Pt7Sn(SO4)8 [P-1], (110)-oriented surface by r2SCAN (remark: perhaps lowered by a distortion) => γ_surf 0.44 J/m2
ScHf3S6 [C2/m], (10-1)-oriented surface by r2SCAN+rVV10 => γ_surf 0.78 J/m2
NbPt8 [I4/mmm], (411) surface by r2SCAN => γ_surf 2.00 J/m2
Gd8Ga7BO24 [P-1], (01-1)-oriented surface by r2SCAN (remark: perhaps lowered by a distortion) => γ_surf 1.18 J/m2
Ca6Pd5 [I4/mmm], (001)-oriented surface by r2SCAN => γ_surf 0.47 J/m2
BaMgO2 [R-3m], (21-34)-oriented surface by r2SCAN => γ_surf 0.14 J/m2
Ba4Cu2O7 [Cmmm], (100)-oriented surface by r2SCAN => γ_surf 0.46 J/m2
Hf2Ga3C4 [P6_3/mmc], (0001)-oriented surface by r2SCAN => γ_surf 0.70 J/m2
brookite TiO2 [Pbca], (021)-oriented surface by r2SCAN => γ_surf 0.87 J/m2; vs observed: TiO2 (brookite, Pbca): mean surface energy = 1 J/m² (calorimetry)
wurtzite-stannite Li2CdGeS4, (010)-oriented surface by r2SCAN+rVV10 => γ_surf 0.36 J/m2
Sc5Te6 [C2/m], (10-1)-oriented surface by r2SCAN+rVV10 => γ_surf 0.51 J/m2
Tl9SmTe6 [I4/m], (130) surface by r2SCAN+rVV10 (remark: perhaps lowered by a distortion) => γ_surf 0.36 J/m2
Mn6AlGe [P4/mmm], (100)-oriented surface by r2SCAN => γ_surf 1.69 J/m2
MAX-phase V2GaN, (10-12)-oriented surface by r2SCAN => γ_surf 2.02 J/m2
Ta3B2 [P4/mbm], (100)-oriented surface by r2SCAN => γ_surf 3.55 J/m2
tetragonal rutile SnO2, (101)-oriented surface by r2SCAN+U => γ_surf 1.74 J/m2
NaCu7In8Te16 [I-4], (101)-oriented surface by r2SCAN (remark: may be polar) => γ_surf 0.40 J/m2
ZrRhCu2 [I4/mmm], (116) surface by r2SCAN+rVV10 => γ_surf 2.34 J/m2
ZrCoGa5 [P4/mmm], (100) surface, no spin by r2SCAN+rVV10 => γ_surf 1.44 J/m2
half-Heusler HfCoBi [F-43m], (100) surface, no spin by r2SCAN (remark: may be polar) => γ_surf 1.97 J/m2
YIr3Ga2 [P6/mmm], (21-31)-oriented surface by r2SCAN => γ_surf 1.69 J/m2
Ag3SnTe3 [P2_1/c], (10-2)-oriented surface by r2SCAN+rVV10 (remark: perhaps lowered by a distortion) => γ_surf 0.33 J/m2
TiRhSi [Pnma], (111)-oriented surface by r2SCAN => γ_surf 2.33 J/m2
Pr5AgSn3 [P6_3/mcm], (0001)-oriented surface by r2SCAN+rVV10 => γ_surf 1.03 J/m2
MoPd2 [Immm], (013)-oriented surface by r2SCAN => γ_surf 2.25 J/m2
BaCd2O3 [Pmmn], (110)-oriented surface by r2SCAN => γ_surf 0.80 J/m2
ZrPt2In7 [I4/mmm], (118)-oriented surface by r2SCAN => γ_surf 0.91 J/m2
CuMgInTe3 [I-42d], (105)-oriented surface by r2SCAN+rVV10 => γ_surf 0.51 J/m2
MoCoP2 [P6_3/mmc], (10-12)-oriented surface, NM calculation by PBEsol => γ_surf 2.16 J/m2
AlCl3 [C2/m], (001) surface by r2SCAN+rVV10 => γ_surf 0.10 J/m2
B33 HfPt [Cmcm], (111)-oriented surface by r2SCAN => γ_surf 1.72 J/m2
ThWB4 [Cmmm], (221)-oriented surface by r2SCAN+rVV10 => γ_surf 2.65 J/m2